Formula	Symmetry	Case	Functional	Remark	Result
BeMn2GeO4	C222_1	-	r2SCAN	-	largest spin moment on one atom 4.370 μB
CaTi2Pb2	P4/nmm	at 2 GPa	PBEsol	-	lattice constant a 4.375 Å; lattice constant c 12.74 Å; density 7.495 g/cm³; mean distance to the nearest neighbour 2.882 Å; shortest distance from Ti to its first shell of neighbours 2.701 Å; longest distance from Ti to its first shell of neighbours 3.094 Å
Sc7InN8	P2/m	-3% biaxial strain parallel to (001)	PBE	doubtful: the gap is so narrow that the bands may be inverted	mean electron mass 0.24 electron masses
MgZr	P-6m2	-	r2SCAN	-	volume 22 Å³ per atom